Simulation summary

Crystal & Space group & Case & Method & Remark & Result \\
\hline
K$_{3}$Ta$_{2}$NbO$_{9}$ & P4/mmm & under +6.75% shear between [100] and [001] & r2SCAN & - & calculated smallest direct gap 2.425 eV \\
Sc$_{3}$V$_{3}$Bi$_{2}$ & Amm2 & at 0.5 gigapascals & PBE & doubtful & lattice constant a 4.876 Å; lattice constant b 6.202 Å; lattice constant c 10.52 Å; density 7.369 g/cm³; mean distance to the nearest neighbour 2.761 Å; shortest distance from Sc to its first shell of neighbours 2.924 Å \\